compound & symmetry & system & method & result & experiment \\
\hline
Ba2Ni2TeIO12 & P312 & - & r2SCAN+U & density 5.34 g/cm³; energy above competing phases 10 meV/atom & - \\
Ba2SbI & R-3m & - & r2SCAN & density 4.68 g/cm³; energy above competing phases -31 meV/atom; cohesive energy 3.65 eV/atom & - \\
PdHf2O5 & P2_12_12_1 & - & r2SCAN & density 7.94 g/cm³; energy above competing phases 151 meV/atom; cohesive energy 6.73 eV/atom & - \\
Li3GeS2 & R-3m & - & r2SCAN & density 2.46 g/cm³; energy above competing phases 29 meV/atom; cohesive energy 3.59 eV/atom & - \\
KMo3O8 & C2/c & - & r2SCAN+U & density 3.64 g/cm³; energy above competing phases 6 meV/atom & - \\
TeO2 & P21/m & - & r2SCAN+D4 & density 5.62 g/cm³; energy above competing phases 93 meV/atom & TeO2 (paratellurite, P41212): density = 5.99 g/cm³ (298 K) \\
cristobalite-like BPO4 & - & - & r2SCAN & density 2.79 g/cm³; energy above competing phases -185 meV/atom; cohesive energy 5.97 eV/atom & density = 2.76 g/cm³ (high-cristobalite type, flotation) \\
Ag4WTe4 & P-1 & - & r2SCAN+rVV10 & density 8.37 g/cm³; energy above competing phases 41 meV/atom; cohesive energy 3.51 eV/atom; states at Fermi level 0.10 per eV per atom & - \\
AlRuO4 & P2/c & - & r2SCAN+U & density 5.51 g/cm³; energy above competing phases 39 meV/atom & - \\
Ba2RhNbO6 & Fm-3m & - & r2SCAN & density 7.09 g/cm³; energy above competing phases 12 meV/atom; cohesive energy 5.97 eV/atom & - \\
Mg2TiO3 & P31m & NSP calculation & r2SCAN+U & density 4.20 g/cm³ & - \\
FeInO3 & R3m & - & r2SCAN+U & density 6.14 g/cm³ & - \\
Sm4EuNi3C & P21/m & - & r2SCAN & density 7.70 g/cm³; energy above competing phases 87 meV/atom; states at Fermi level 0.63 per eV per atom & - \\
Zr4B33 & P-3m1 & NSP calculation & r2SCAN & density 3.99 g/cm³; cohesive energy 6.42 eV/atom; states at Fermi level 0.101 per eV per atom & - \\
NaGaSn & P6_3mc & - & r2SCAN+rVV10 & density 5.13 g/cm³; energy above competing phases -21 meV/atom; cohesive energy 2.79 eV/atom; states at Fermi level 0.08 per eV per atom & - \\
Tl2MoO6 & P2/c & - & r2SCAN & density 8.30 g/cm³; cohesive energy 4.35 eV/atom & - \\
CuHg3AlO5 & P-3m1 & - & r2SCAN+rVV10 & density 9.30 g/cm³; energy above competing phases 296 meV/atom; cohesive energy 3.37 eV/atom; states at Fermi level 0.31 per eV per atom & - \\
BaRuI6 & P-1 & - & r2SCAN+rVV10 & density 5.28 g/cm³; energy above competing phases 58 meV/atom; cohesive energy 3.01 eV/atom & - \\
RbSr2AsI2 & R-3m & - & r2SCAN & density 4.09 g/cm³; energy above competing phases 26 meV/atom; cohesive energy 3.31 eV/atom & - \\
cryolite (Na3AlF6) & - & - & r2SCAN & density 3.02 g/cm³; energy above competing phases -34 meV/atom; cohesive energy 4.61 eV/atom & density = 2.9 g/cm³ (monoclinic, 293 K) \\
YAu3O6 & P-1 & - & r2SCAN & density 9.43 g/cm³; energy above competing phases 33 meV/atom; cohesive energy 4.22 eV/atom; states at Fermi level 0.10 per eV per atom & - \\
Sr2MgGe2O7 & P-421m & - & r2SCAN & density 4.27 g/cm³; energy above competing phases -10 meV/atom; cohesive energy 5.36 eV/atom & - \\
Y2Zn2O5 & P-3m1 & - & r2SCAN & density 5.64 g/cm³; energy above competing phases 106 meV/atom; cohesive energy 5.59 eV/atom & - \\
Ti4Fe3Ir2Sb3 & R3m & - & r2SCAN & density 9.21 g/cm³; cohesive energy 5.04 eV/atom; states at Fermi level 0.389 per eV per atom & - \\